DFT results

tetragonal Sr4BiTe2Br in I4/mmm, No. 139, (100) face, 16.4 Å thick layer / HSE06 / average distance from each atom to its closest neighbor 3.273 Å / separation of the film's two opposite outermost atomic planes 13.55 Å / minimum nearest-neighbour distance 3.197 Å